Calculated properties

Calculations on the band of the symmetric Si-O stretch of O bonded to C and Si (the higher in wavenumber of 2 such; one mode per cell) at the reacting site after the step Si-H* + SiPh(OMe)3 → Si-SiPh(OMe)2* + MeOH on Si(100)-(2×1):H with one H bonded to each Si of every dimer (1.2 nm² cell) with rev-vdW-DF2 (remark: the product may have lower forms) yield a band position (harmonic approximation) of 723 cm-1. With rev-vdW-DF2, we obtain for the band of the antisymmetric N-C stretch of CH2 bonded to C and N (mixed with the rock of CH3 bonded to C; one mode per cell) at the reacting site after the step O-H* + SiMe3(NEt2) → O-SiMe2(NEt2)* + CH4 on α-cristobalite SiO2(101) with a single-silanol density of 4.9 nm⁻² (1.6 nm² cell) (remark: such values missed their lab check in r2SCAN+rVV10; the product may have lower forms) a band position (harmonic approximation) of 1120 cm-1. Calculations on the band of the Si-N stretch of NH2 bonded to Mo and Si (one mode per cell) at the reacting site after the step Mo(CO)6 → Mo(CO)5* + CO on β-Si3N4(0001) with 6.0 NH2 and 6.0 NH per nm² (1.5 nm² cell) with r²SCAN+rVV10 (remark: such values missed their lab check in r2SCAN+rVV10; the product may have lower forms) yield a band position (harmonic approximation) of 786 cm-1. With PBEsol at r²SCAN's lattice, we obtain for a complex of a titanium substitutional on hafnium and a hydrogen interstitial defect (Ti_{Hf}–H_{i}) in orthorhombic HfO2 (Pca2_1) (charge -2, C1 symmetry, local vibrational mode: the highest of 3) a harmonic wavenumber ν̃ of 1524 cm-1. With r²SCAN+rVV10, we obtain for the band of the C-C stretch of CH2 bonded to C and Si (mixed with the C-C stretch of CH3 bonded to C; rock of CH3 bonded to C; the lower in wavenumber of 2 such; one mode per cell) at the reacting site after the step O-H* + Si(nPr)Cl3 → O-Si(nPr)Cl2* + HCl on hydroxylated α-Al2O3(0001), with 15.3 bridging OH per nm² (1.4 nm² cell) (remark: such values missed their lab check in r2SCAN+rVV10; the product may have lower forms) a band position (harmonic approximation) of 907 cm-1 and a harmonic wavenumber with deuterium substituted for hydrogen of 720 cm-1. With r²SCAN+rVV10, we obtain for the band of the symmetric Ru-Mo stretch of Mo bonded to two Cl and four Ru (mixed with the symmetric Mo-Cl stretch of Cl bonded to Mo and Ru; one mode per cell) at the reacting site after the step MoCl3* → MoCl2* + Cl* (earlier: MoCl5 dissociates at its bond to Cl, then the fragment gives Cl to the face) on bare ruthenium (0001) substrate (1.0 nm² cell) (remark: such values missed their lab check in r2SCAN+rVV10; other bonds also changed, which the equation doesn't show; the product may have lower forms) a band position (harmonic approximation) of 317 cm-1. With r²SCAN+rVV10, we obtain for the band of the rock of CH3 bonded to two Zn (mixed with the motion of the slab's own bonds; the lower in wavenumber of 2 such; one mode per cell) at the reacting site after the step AlMe2* → AlMe* + Me* (earlier: AlMe3 monomer dissociates at its bond to Me) on clean amorphous InGaZnO4 surface (1.2 nm² cell) (remark: such values missed their lab check in r2SCAN+rVV10; one small patch, and a learned potential made the glass; the product may have lower forms) a band position (harmonic approximation) of 587 cm-1. With GGA-PBEsol, we obtain for the band of the symmetric Ru-C stretch of CH bonded to two C and Ru (one mode per cell) at the reacting site after the step RuCp2 → Ru(C5H5)* + C5H5* on bare iridium (111) substrate (1.0 nm² cell) (remark: such values missed their lab check in r2SCAN+rVV10; the product may have lower forms) a band position (harmonic approximation) of 323 cm-1.